Computed values

Compound & Symmetry & System & Functional & Remark & Result \\
\hline
PbUO$_4$ (lead uranate) & No. 57 & v$_{U}$ & r2SCAN with HSE06 band edges & - & 300 K emission peak width (FWHM) for capture of a CBM electron by the -2 charge state 0.61 eV \\
MgP$_4$ (magnesium tetraphosphide) & No. 14 & H$_{i}$, in the growth limit that most favours this defect & r2SCAN with HSE06 band edges & further charges may be stable & defect formation energy at mid-gap 1.29 eV \\
Ta2NiP & P21/m & (100) surface, ending in NiP over 2 Ta & DFT (r2SCAN) & - & surface relaxation Δz of the outer Ni atoms (relative to the slab center, outward positive) -0.14 Å; surface relaxation Δz of the outer P atoms (relative to the slab center, outward positive) -0.04 Å \\
Ti$_5$VC$_3$ & No. 12 & (001) surface plane, top layer half a layer of C, then Ti, Ti$_2$C and V & DFT (r2SCAN) & - & mean in-plane tensile surface stress 1.1 N/m \\